First-principles data

compound	case	functional	remark	surface energy γ [J/m^2]
(0 1 0) M'-type TaYbO<sub>4</sub> surface	10.7 Å thick	HSE	doubtful: it includes the strain energy of another functional's geometry	0.68